C₂Cl₄N₃P in Cmcm, No. 63 / r2SCAN (remark: doubtful) / electron band mass 4.37 m_e
Mg₂Ir₂Ga₃ in C2/m, No. 12, biaxial ε∥ = -2.4%, (001) plane / r2SCAN / unit-cell parameter a 9.263 Å / cell length b 3.781 Å / lattice parameter c 7.047 Å / density ρ 9.245 g cm⁻³ / mean NN distance 2.539 Å / min. Mg–1NN distance 2.665 Å
Y₃ScGeBiS₂ in Pm, No. 6 / r2SCAN+SOC / mean density of states in a window of roughly ±0.2 eV centred on EF 0.282 states/eV per atom
Nb₅MoCo₄ in P4/mmm, No. 123 / PBEsol / mean density of states in a window of roughly ±0.2 eV centred on EF 1.185 states/eV per atom
Ag₂CdSiSe₄ in Pmn2₁, No. 31 / PBEsol / E_f -0.33 eV/atom
NpSbTe in P4/nmm, No. 129 / LDA / mean density of states in a window of roughly ±0.2 eV centred on EF 2.843 states/eV per atom / electron spin polarization in an energy window around EF 89.92 % / largest local magnetic moment (spin contribution) 3.641 μB
CH₅NSe₂ in Pc, No. 7, under 4 GPa / rVV10 / cell volume per atom 11.9 Å3/atom
Sr₂RuFeO₆ in C2/m, No. 12 / BEEF-vdW (remark: doubtful: the result may owe much to the strain of another method's geometry) / largest local magnetic moment (spin contribution) 3.731 μB
Pt3Au5 in Cmmm / EAM (force field) (remark: doubtful: it relaxed to a cell whose proportions differ from the given one's by over 8%; without LO-TO splitting) / highest-frequency Γ mode without LO–TO splitting 136 1/cm
CrAu3 in I4/mmm / SevenNet-l3i5 (machine-learned potential) / bulk elastic modulus 118 GPa
Sb₄Te₃ in R3̄m, No. 166 / SevenNet-l3i5 (machine-learned potential) / cell volume per atom 33.2 Å3/atom
MgRuO₄ in I4₁/a, No. 88 / HSE06 / net spin moment 0.33 μB per atom
yttrium bismuthide (YBi) in Pm3̄m, No. 221 / SCAN / cell volume per atom 28.7 Å3/atom
La₂Cu₂Cd in Immm, No. 71 / PBEsol / cell volume per atom 22.6 Å3/atom
tantalum phosphide (TaP) in I4₁md, No. 109, biaxial ε∥ = -1.5%, (100) plane / PBEsol (remark: doubtful: two programs disagree under PBEsol) / Im(ñ) at 589 nm 2.639
Ag2InSeS2 in Cc, +2% biaxial strain in the (001) plane / MACE-MPA-0 (machine-learned potential) / E(ε) − E(0) 4.174 meV/atom / average in-plane stress (tensile positive) 1.297 GPa
Mg₂HfPb in P4/mmm, No. 123 / HSE06 / bulk elastic modulus 68 GPa
K₃Na₂AuO₂Te in P4̄m2, No. 115 / HISS / computed energy band gap 2.91 eV
InGa₂Se₄ in P4̄2m, No. 111, biaxial ε∥ = +2.4%, (100) plane / PET-OMat-S (machine-learned potential) / E(ε) − E(0) 1.510 meV/atom / average in-plane stress (tensile positive) 0.316 GPa
V₂Al in Cmcm, No. 63 / HSE06 / mean density of states in a window of roughly ±0.2 eV centred on EF 0.550 states/eV per atom / E − E(I4/mmm) 33.58 meV/atom
Cs2CrO3 in Cmce / PBE+U / unit-cell parameter a 6.063 Å / cell length b 12.84 Å / lattice parameter c 14.19 Å
SnZnSe₂, sheet, both in-plane lattice constants changed by +1.2% / HSE06@PBE (remark: doubtful) / IP 5.88 eV
Nb6MnAl in Pm-3 / PET-OMat-S (machine-learned potential) / longitudinal wave speed cL in a polycrystal 5.853 km/s / transverse acoustic velocity vT in polycrystalline form 2.952 km/s / θD from elastic constants 382.6 K
Cs₄Mg₂Cd₂Sb₃As in Fmm2, No. 42, under 2 GPa / PBE0-1/3 / computed energy band gap 1.96 eV
Ti2AlN in P63/mmc / PET-OMat-S (machine-learned potential) / cell volume per atom 13.3 Å3/atom
Hf₂ZrSe₆ in R3̄, No. 148 / LDA (remark: doubtful: it includes the strain energy of another functional's geometry) / E_f -1.33 eV/atom
PtCu in C2, No. 5, with the lattice vectors of NiCu / WC / mean density of states in a window of roughly ±0.2 eV centred on EF 0.542 states/eV per atom
HfZrO4 in Pc / r2SCAN / E_f -3.85 eV/atom
NaCa₂Ga₄ in Immm, No. 71, biaxial ε∥ = -1.5%, (100) plane / r2SCAN / unit-cell parameter a 4.083 Å / cell length b 4.319 Å / lattice parameter c 18.94 Å / density ρ 3.799 g cm⁻³ / mean NN distance 2.773 Å / min. Ca–1NN distance 3.096 Å
Pt3Al in I4/mmm / r2SCAN / computed energy band gap 0.00 eV
ReFe₂Al in F4̄3m, No. 216, with the lattice vectors of MnFe₂Al / PBEsol / bulk elastic modulus 271 GPa
Sn2HfF8 in C2/m, -0.75% biaxial strain in the (001) plane / rev-vdW-DF2 / E(ε) − E(0) 0.453 meV/atom / average in-plane stress (tensile positive) -0.414 GPa